Computed values

formula  symmetry  case  method  remark  result
CoPd7B4  Amm2, no. 38  -  PBEsol  -  total magnetic moment per atom 0.03 μB/atom
Ca5B3O9F  Cm, no. 8  +6.75% shear, axes [100] and [010]  r2SCAN  -  avg. NN distance r_NN 1.688 Å; minimum distance from F to its nearest neighbors 2.317 Å; longest center-to-vertex distance in the F coordination polyhedron 2.467 Å
VMnIr2  P4/mmm, no. 123  -  PBEsol+SOC  doubtful  DOS near E_F (about ±0.2 eV) 0.809 states/eV per atom; largest local spin magnetic moment μ_spin 2.067 μ_B; largest orbital moment magnitude on any atom 0.045 μ_B
ScPt2Ga7  I4/mmm, no. 139  -  vdW-DF3-opt1  -  DOS near E_F (about ±0.2 eV) 0.283 states/eV per atom
ordered CuI0.75Cl0.25  P-43m, no. 215  biaxially strained by -1.5% in the (001) plane, cell otherwise fixed  PET-OMAD-S+D3(BJ) (machine-learned potential)  -  strain energy E_s 4.178 meV atom⁻¹; mean in-plane stress (negative in compression) -1.968 GPa
Pb3HgTe4  P1, no. 1  ordering with P1 symmetry, 46% of pairs unlike  PBEsol  -  energy relative to the C2/m ordering -2.401 meV atom⁻¹
Ta3Nb4Co6  R-3m, no. 166  -  r2SCAN  -  a-axis lattice constant 4.955 Å; length of lattice vector c 25.81 Å; D_calc 11.51 g cm⁻³; avg. NN distance r_NN 2.526 Å; minimum distance from Co to its nearest neighbors 2.417 Å; longest center-to-vertex distance in the Co coordination polyhedron 3.001 Å
Ni4AgCu  Amm2, no. 38  -  r2SCAN  -  DOS near E_F (about ±0.2 eV) 1.068 states/eV per atom; spin polarisation of the electronic states near the Fermi level -70.91 %; G_Hill 53.75 GPa; aggregate Young's modulus Y (VRH) 145.8 GPa; largest local spin magnetic moment μ_spin 0.677 μ_B; ν_VRH 0.357